First-principles data

Formula & System & Method & Remark & Result \\
\hline
antipolar orthorhombic (Pbca) Hf0.5Zr0.5O2 with Sr on 3.12% of the cation sites and compensating vacancies on 1.56% of the O sites & clamped to the polar phase's (111) plane at -3% biaxial strain, in its own lowest orientation, one quasi-random Zr16Hf15SrO63 cell & r2SCAN+rVV10 & - & Q$_{Bader}$(Sr), mean 1.59 e; Q$_{Bader}$(Hf), mean 2.72 e; Q$_{Bader}$(Zr), mean 2.68 e; Q$_{Bader}$(O), mean -1.35 e \\
transition state for the gas-phase protolysis reaction WCl$_{5}$ + H$_{2}$O$_{2}$ → W(OOH)Cl$_{4}$ + HCl & S = 1/2 pathway & ωB97X-D3(BJ) & - & modulus of the imaginary frequency ω‡ 776 cm⁻¹; q$_{Hirshfeld}$ (first reactant fragment) 0.00 e; net spin population on the first reactant fragment 0.98 \\
non-crystalline In–Ga–Zn oxide with [In]:[Ga]:[Zn] = 1:2:1 & O atom (bonded to 1 In and 2 Ga; 2.59 Å from the defect) at interstitial H (charge -1; as H on metal; nearest metals Ga at 1.6 Å, Ga at 1.8 Å, Ga at 2.8 Å, In at 3.0 Å and Ga at 3.2 Å) & HSE06 on r2SCAN geometries & such values missed their lab check; a learned potential made the glass; usually not the lowest form at this charge & ¹⁷O quadrupole coupling C_Q (eQV_zz/h) 4.18 MHz \\
monoclinic P21/c Hf$_{0.5}$Zr$_{0.5}$O$_{2}$ co-doped with Mg (3.12%) and W (3.12%) on the cation sublattice & fully relaxed, single Hf$_{15}$Zr$_{15}$MgWO$_{64}$ SQS & r2SCAN+rVV10 & not checked against measurements & energy relative to the polar orthorhombic Pca2_1 phase -36.6 meV per formula unit \\
CH$_{3}$CH(CH$_{3}$)CH$_{3}$ on the Al-terminated (100) surface of NiAl & - & r2SCAN+rVV10//rev-vdW-DF2 & the same calculation in rev-vdW-DF2 missed its lab check & adsorption energy E$_{ads}$ (negative = bound) -0.38 eV; formation energy referenced to gas-phase CH$_{4}$ and H$_{2}$ 1.77 eV \\
unpassivated θ-TaN(0001), Ta-terminated & ordered monolayer of the carboxylic acid C7H6O2 (R-COOH → RCOO* + ½ H2, R = phenyl) & BEEF-vdW on rev-vdW-DF2 geometries & not checked against measurements; the uncoated surface has a lower, rebuilt form; a small difference, which magnifies errors; at one density or more, a carboxylate has bent over, and binds through its carbon too; at one density or more, a packing with broken molecules is lower, so the layer may not last; at one density or more, a ring has leant over, and binds through its carbons & ΔE$_{rxn}$ per additional molecule for a coverage change from 3.84 to 4.48 nm⁻² (exothermic if negative) -1.6 eV \\
PH$_{3}$ on fluorinated MgO(111) with bridging F at a surface density of 13.1 nm⁻² & undissociated, 1.09 molecules/nm² & ωB97M-V//r2SCAN+rVV10 & not checked against measurements & adsorption energy (negative if bound) -0.15 eV \\
the reaction Ni(CH2CHCH2)* → Ni(CH2CHCH)* + H* on Ni(111) & - & rev-vdW-DF2 & - & d$_{TS}$(C-H), breaking bond 1.64 Å; absolute value of the transition-state imaginary frequency, frozen slab 868 cm⁻¹; Bader charge on the adsorbate in the transition state (net) -0.23 e; change in forward activation energy on including zero-point energy -0.20 eV \\
Si$_{2}$H$_{6}$* → 2 SiH$_{3}$* on F-precovered Mo(321) (10.8 F/nm²) & A = 1.11 nm² & r2SCAN+rVV10//rev-vdW-DF2 & the same calculation in rev-vdW-DF2 missed its lab check on clean surfaces' barriers; the layer rearranges into a higher form than its reference, and a lower one may exist; the barrier may be too low, as DFT didn't follow the whole path & E$_{a}$,rev (from separately adsorbed products) 1.22 eV; E$_{TS}$ − E(gas-phase reactant) -0.79 eV \\
A-lanthanum oxide & Y–Y defect pair (Y$_{\mathrm{La}}$–Y$_{\mathrm{La}}$), charge +1, spin 1/2, about Cs symmetry, nucleus: La with 7 O at 2.36 to 2.69 Å, 2.64 Å from the atom with the most spin & r2SCAN on HSE06 geometries & the isotropic part lacks core polarization & isotropic hyperfine constant a$_{iso}$ of ¹³⁹La -15.1 MHz; anisotropic ¹³⁹La hyperfine coupling constant b (A∥ = a + 2b) -1.18 MHz \\
β-Si$_{3}$N$_{4}$(0001) with 6.0 NH$_{2}$/nm² and 6.0 NH/nm² & band of the Si-N stretch of NH2 bonded to Si (mixed with the motion of the slab's own bonds; rock of NH2 bonded to Si; 7 modes per cell) at the reacting site after the step N-MoF5* + N2H4 → N-MoF4(NHNH2)* + HF (earlier: MoF6 binds at N-H and loses F as HF; one surface proton had also moved), simulation cell of 1.5 nm² & r2SCAN+rVV10 & not checked against measurements; the product may have lower forms & I$_{IR}$ per cell (E ⊥ surface) 54 km/mol \\
CHCCHCHCHCCH adsorbed on Rh(100) & - & optB88-vdW//rev-vdW-DF2 & the same calculation in rev-vdW-DF2 missed its lab check & formation energy referenced to gas-phase CH$_{4}$ and H$_{2}$ 5.38 eV \\